DFT results

formula & symmetry & method & remark & ΔE_mix vs. Immm Sc2AlN3 and Immm Y2AlN3 [meV/atom] \\
\hline
YScAlN3 & C2/c & PET-OMat-S (machine-learned potential) & doubtful: the cell and its end members may not have kept one structure & 31.13 \\
YSc3Al2N6 & C2 & PET-OMat-S (machine-learned potential) & doubtful: the cell and its end members may not have kept one structure & 23.36 \\